When W2SeS3 (space group Pm) is calculated with DFT (r2SCAN), the hole polaron coupling constant α is 0.0082 and the electron polaron coupling constant α is 0.0073. We ran DFT (r2SCAN) on Y2(CN2)3 (space group C2/m) and found that its hole polaron coupling constant α is 3.9 and its electron polaron coupling constant α is 2.9. When wurtzite CdS (space group P63mc) is calculated with DFT (r2SCAN), the hole polaron coupling constant α is 1.3 and the electron polaron coupling constant α is 0.55. We ran DFT (r2SCAN) on 2H-SiC (space group P63mc) and found that its hole polaron coupling constant α is 0.57 and its electron polaron coupling constant α is 0.33. When chalcopyrite CdSiP2 is calculated with DFT (r2SCAN), the hole polaron coupling constant α is 0.25 and the electron polaron coupling constant α is 0.25. We ran DFT (r2SCAN) on chalcopyrite MgSnAs2 and found that its hole polaron coupling constant α is 0.25 and its electron polaron coupling constant α is 0.13. We ran DFT (r2SCAN) on BaCuSi2P3 (space group P21/m) and found that its hole polaron coupling constant α is 0.89 and its electron polaron coupling constant α is 0.79. We ran DFT (r2SCAN) on K2Ca(CO3)2 (space group R-3m) and found that its hole polaron coupling constant α is 7.3 and its electron polaron coupling constant α is 4.3.